- hexagonal LiIO3, at 5 GPa: GGA-PBEsol (remark: without LO-TO splitting) highest optical phonon frequency at Γ 784 cm⁻¹ [measured: LiIO3 (P63) at ambient pressure: highest zone-centre phonon 848 cm⁻¹ (single crystal, E1 polar mode, Raman)]
- orthorhombic Ga3YN4 [Pmm2], on the lattice of InGa3N4: BEEF-vdW (remark: without LO-TO splitting) highest optical phonon frequency at Γ 677 cm⁻¹